{"compound": "CoCa2TeO6", "space_group": "P2_1/c", "method": "r²SCAN+rVV10", "total magnetic moment per atom [μB/atom]": 0.00}
{"compound": "Pt2K2RbCs", "space_group": "P-3m1", "method": "r²SCAN+rVV10", "total magnetic moment per atom [μB/atom]": 0.00}
{"compound": "LiB2F7", "space_group": "P-1", "method": "r2SCAN", "total magnetic moment per atom [μB/atom]": 0.00}
{"compound": "ferrous orthosilicate (Fe2SiO4)", "space_group": "Imm2", "method": "r2SCAN", "total magnetic moment per atom [μB/atom]": 1.14}
{"compound": "In2RhLi2", "space_group": "R-3m", "method": "r2SCAN", "total magnetic moment per atom [μB/atom]": 0.00}
{"compound": "HgRb2O2", "space_group": "I4/mmm", "method": "PBE", "total magnetic moment per atom [μB/atom]": 0.00}
{"compound": "RuScAs", "space_group": "P-62m", "method": "r²SCAN+rVV10", "total magnetic moment per atom [μB/atom]": 0.00}
{"compound": "CdMgO2", "space_group": "P4/mmm", "method": "r2SCAN", "total magnetic moment per atom [μB/atom]": 0.00}
{"compound": "Ru2MgSb", "space_group": "P6_3/mmc", "method": "r2SCAN", "total magnetic moment per atom [μB/atom]": 0.00}
{"compound": "InMn2AgTe4", "space_group": "I-42m", "method": "r²SCAN+rVV10", "total magnetic moment per atom [μB/atom]": 0.00}
{"compound": "Fe4BeSi5", "space_group": "C2/m", "method": "r2SCAN", "total magnetic moment per atom [μB/atom]": 0.00}
{"compound": "Tl2Ba", "space_group": "Imma", "method": "r2SCAN", "total magnetic moment per atom [μB/atom]": 0.00}
{"compound": "BeCo3TaB", "space_group": "P6/mmm", "method": "r2SCAN", "total magnetic moment per atom [μB/atom]": 0.00}
{"compound": "CsAs3O4Cl2", "space_group": "C2", "method": "r²SCANh", "total magnetic moment per atom [μB/atom]": 0.00}
{"compound": "Bi2PdRb2", "space_group": "Cmcm", "method": "r²SCAN+rVV10", "total magnetic moment per atom [μB/atom]": 0.00}
{"compound": "HfONH", "space_group": "Pnma", "method": "r²SCANh", "total magnetic moment per atom [μB/atom]": 0.00}
{"compound": "HfBe2", "space_group": "P6/mmm", "method": "r2SCAN", "total magnetic moment per atom [μB/atom]": 0.00}
{"compound": "Al5Fe2Mg", "space_group": "Pnnm", "method": "r2SCAN", "total magnetic moment per atom [μB/atom]": 0.37}
{"compound": "BiSnAu2", "space_group": "P-6m2", "method": "r2SCAN", "total magnetic moment per atom [μB/atom]": 0.00}
{"compound": "Rh8Ru", "space_group": "I4/mmm", "method": "r2SCAN", "total magnetic moment per atom [μB/atom]": 0.00}
{"compound": "Li2SrCaN2", "space_group": "P-4m2", "method": "r2SCAN", "total magnetic moment per atom [μB/atom]": 0.00}
{"compound": "uranyl oxide (UO3)", "space_group": "Cmcm", "method": "r²SCAN+rVV10", "total magnetic moment per atom [μB/atom]": 0.00}
{"compound": "InMgYCl6", "space_group": "P312", "method": "r²SCANh", "total magnetic moment per atom [μB/atom]": 0.00}
{"compound": "SnCuLi2", "space_group": "F-43m", "method": "PBE", "total magnetic moment per atom [μB/atom]": 0.00}